LDA run on barium gallium aluminum telluride (BaGaAlTe4), (100)-oriented film, slab thickness of about 8 Å, indexed in the ordered cell, Te atoms nearest the surface replaced with S finished: ionization energy = 5.69 eV
r2SCAN run on intermetallic MgW4Ir5(110) in P4/mmm, No. 123, 3.9 Å slab finished: E_surf = 3.15 J/m2
HISS run on NbSn2S4Se2 in C2/m finished: computed energy band gap = 0.00 eV
r2SCAN run on intermetallic CaLaNiCu(110) in Amm2, No. 38, 8.5 Å slab finished: electronic density of states near the Fermi level (within about 0.2 eV) = 0.712 states/eV per atom
PBEsol run on intermetallic LaYMn2Al6 in Fm-3m, No. 225 finished: enthalpy of formation = -0.29 eV per atom
PBEsol+DMFT run on Fe4Pd2Pt3 in Fmm2 finished: largest persistent d-electron local moment in the paramagnet = 2.743 μ_B, max. instantaneous d moment = 2.918 μ_B
HSE06 run on scandium silicide (Sc3Si) in Pnma, No. 62, (010) surface plane, 12.6 Å slab (remark: doubtful: it includes the strain energy of another functional's geometry) finished: E_surf = 1.52 J/m2
PBEsol run on intermetallic Ca4La(11-20) in R-3m, No. 166, 3.8 Å slab finished: electronic density of states near the Fermi level (within about 0.2 eV) = 1.833 states/eV per atom